K2CdGeSe4 (space group I-42m) was studied in r2SCAN+D3(BJ)-ATM, where its average volume per atom equals 27.1 Å3/atom.
Within HSE06, Cu3P2Y (space group C2/m) (remark: doubtful: it includes the strain energy of another functional's geometry) is found to have a formation energy from the elements of -0.65 eV per atom.